Computed values

The Al_Zn–V_Zn complex in zinc oxide (charge +1, spin 1, about Cs symmetry, nucleus: Zn with 4 O at 1.94 to 2.00 Å, 2.0 Å from the atom with the most spin, mean of 2 alike, the lower in isotropic coupling's size of 2 such) was studied in PBEsol on HSE06 geometries (remark: the isotropic part lacks core polarization), where its ⁶⁷Zn isotropic hyperfine interaction A_iso equals -7.84 MHz and its Zn-67 anisotropic HFCC A_dip (A∥ = A_iso + 2A_dip) equals -1.03 MHz. Within DFT-HSE06, Li on Zn's site in InGaZnO4 (P2/m) (Ga and Zn ordered in rows, charge 0, spin 1/2, about C1 symmetry, nucleus: Zn with 4 O at 1.97 to 2.03 Å, 2.03 Å from the atom with the most spin) (remark: the isotropic part lacks core polarization) is found to have a ⁶⁷Zn isotropic hyperfine interaction A_iso of -13.9 MHz and a Zn-67 anisotropic HFCC A_dip (A∥ = A_iso + 2A_dip) of -0.76 MHz.